| formula | symmetry | case | theory | remark | result |
|---|---|---|---|---|---|
| ordered In$_{1.5}$Al$_{0.5}$O$_3$ | R3 | neutral oxygen monovacancy (site 1 of 2), 40-atom supercell, referenced to the pure elements | PBE | - | formation energy 3.51 eV |
| Ni$_2$LaSiGe | I4mm | - | SevenNet-0 (machine-learned potential) | without LO-TO splitting | highest zone-center phonon 304 cm⁻¹ |
| MoReS4 | Cm | sheet, 1 layer | LDA | doubtful: it includes the strain energy of another functional's geometry | formation energy -0.75 eV per atom |
| W$_2$Ta$_2$C$_3$N | Fmm2 | - | PET-MAD-S 1.6 (machine-learned potential) | - | shear modulus (Hill average) 182.1 GPa; Young's modulus (Hill average) 449.1 GPa; highest zone-centre vibration of the computed cell 613.5 cm⁻¹; energy of mixing from TaWN2 and TaWC2 in the Pmm2 structure -116.1 meV/atom; Poisson's ratio (Hill average) 0.233; longitudinal speed of sound in a polycrystal 5.923 km/s |
| MgCdZn4O6 | Cm | - | MACE-MPA-0 (machine-learned potential) | - | formation energy -1.70 eV per atom |
| ordered Cd$_{0.5}$Zn$_{0.25}$Hg$_{0.25}$S$_{0.25}$Se$_{0.75}$ | Pm | - | PBEsol | - | lattice constant a 6.824 Å; lattice constant b 4.175 Å; lattice constant c 7.283 Å |
| HgMg$_2$SeTe$_2$ | I-4m2 | neutral antisite mercury on the magnesium sublattice, biaxial ε$_∥$ = +2.4%, (001) plane in the ordered lattice's basis, cell size 30 atoms, μ$_i$ at pure-element values | SevenNet-0 (machine-learned potential) | - | formation energy 1.74 eV |
| (11-20)-oriented Ge$_5$Si$_2$C surface | P3m1 | 3.8 Å thick film | r²SCAN | doubtful: it includes the strain energy of another functional's geometry | surface energy 0.55 J/m² |
| VTi$_2$HfO$_8$ | Cm | - | SevenNet-0 (machine-learned potential) | - | shear modulus (Hill average) 48.20 GPa; Young's modulus (Hill average) 131.1 GPa; highest zone-centre vibration of the computed cell 812.3 cm⁻¹; energy of mixing from Ti3VO8 and Hf3VO8 in the Cm structure 6.617 meV/atom; Poisson's ratio (Hill average) 0.359; longitudinal speed of sound in a polycrystal 6.720 km/s |
| Nb$_2$TaSr$_3$O$_9$ | P-3m1 | - | PBE | - | density of states within about 0.4 eV of the Fermi level 0.227 states/eV per atom |
| L-SbOF | - | - | r2SCAN+rVV10 | - | computed widest gap near the Fermi level 3.579 eV; computed gap between filled and empty levels 3.579 eV |
| ordered Sn$_{0.25}$Ge$_{0.75}$O$_2$ | C2/m | - | PBE | - | hole mass (harmonic mean over directions) 1.403 m_e |
| NaZnP | P4/nmm | (100) surface, 12.0 Å film | PBEsol | - | ionization energy 3.72 eV |
| CrBiO$_3$ | R32 | - | PBE | - | electron effective mass 1.27 electron masses |
| Ba2NbZrO6 | P4/mmm | In substituting for Ba, 1 in 8 | PBE | doubtful | density of states within about 0.4 eV of the Fermi level 0.175 states/eV per atom |
| ordered Si$_{0.875}$Ge$_{0.125}$ | Cm | - | GFN1-xTB (tight binding) | - | computed widest gap near the Fermi level 0.335 eV; computed gap between filled and empty levels 0.335 eV |
| Ir$_3$ThB$_2$ | P6/mmm | substitutional ruthenium impurity at the iridium site, 1 of 18 replaced | r²SCAN | - | density of states within about 0.4 eV of the Fermi level 0.380 states/eV per atom |
| TaYC$_2$ | R-3m | - | r²SCAN | without LO-TO splitting | highest zone-center phonon 687 cm⁻¹ |
| ordered W$_{0.5}$Mo$_{0.5}$S$_{0.5}$Te$_{1.5}$ | P3m1 | neutral copper interstitial, 24-atom supercell, referenced to the pure elements | PET-MAD-S 1.6 (machine-learned potential) | doubtful: it includes the strain energy of another functional's geometry | formation energy 1.20 eV |
| ZrTiNb | P-6m2 | - | PBEsol | - | density of states within about 0.4 eV of the Fermi level 1.399 states/eV per atom; energy of mixing from ZrTi2 and ZrNb2 in the P-6m2 structure 28.71 meV/atom |
| (110)-oriented CaSrPCl surface | P4/mmm | 15.2 Å thick film | HSE06 | - | computed smallest direct gap 1.384 eV |
| Nb$_4$CN$_3$ | Fmm2 | neutral niobium monovacancy (next to 2 C and 4 N), calculated in a cell of 24 atoms | WC | - | density of states within about 0.4 eV of the Fermi level 0.329 states/eV per atom |
| (100)-oriented SnGeSi surface | Imm2 | 8.3 Å film with H-terminated surfaces | PBEsol | - | distance between the film's outermost nuclei other than H 6.341 Å; shortest distance between two atoms other than H 2.344 Å |
| (001)-oriented ordered CoGe$_{0.5}$Si$_{0.5}$ surface | P2$_1$ | 9.0 Å thick film | PBEsol | - | surface energy 2.23 J/m² |